Computed values

According to DFT (r2SCAN), orthorhombic Ho6Ga2Al in No. 71 has a shear modulus μ of 41 GPa and a Young modulus of 100 GPa. According to r²SCAN+rVV10, orthorhombic Ba2P2O7 has a shear modulus μ of 29 GPa and a Young modulus of 76 GPa. According to DFT (r2SCAN), rhombohedral Nb6Pd7 in No. 166 has a shear modulus μ of 75 GPa and a Young modulus of 199 GPa. According to r²SCAN+rVV10, orthorhombic Na2CuP in No. 63 has a shear modulus μ of 24 GPa and a Young modulus of 60 GPa. According to DFT (r2SCAN), Ag18NiN6Se5O18 in P3 has a shear modulus μ of 11 GPa and a Young modulus of 30 GPa. At the r²SCAN+rVV10 level, hexagonal CaIn2P2 in No. 194 shows a shear modulus μ of 40 GPa and a Young modulus of 99 GPa. According to DFT (PBEsol), cubic Sc4Sn3 in No. 220 has a shear modulus μ of 42 GPa and a Young modulus of 106 GPa. At the DFT (r2SCAN) level, orthorhombic K2AsH in No. 63 shows a shear modulus μ of 7 GPa and a Young modulus of 18 GPa.